Computed values

GGA-PBEsol run on ZrO₂ (polar orthorhombic Pca2₁) doped with La on 6.25% of the cation sublattice and charge-balanced by vacancies on 1.56% of O sites, biaxially strained (+1%) (111) film, single Zr₃₀La₂O₆₃ SQS, coherent polarization reversal through the tetragonal structure (remark: the same calculation in r2SCAN+rVV10 missed its lab check; the tetragonal structure is distorted; real films switch at far lower fields) finished: E_c (intrinsic, max. path slope, forward) = 9.5 MV/cm, homogeneous-switching coercive field from the path's steepest slope, backward = 4.2 MV/cm
RPBE//r2SCAN+rVV10 run on hydroxylated SnO₂(rutile)(110), 4.7 nm⁻² terminal / 4.7 nm⁻² bridging OH, with 4.7 nm⁻² OH → Br, 1.29 nm^2 surface supercell (remark: sensitive to the slab's thickness) finished: change in vacuum level on surface modification, aligned to the potential in the slab interior = 0.25 eV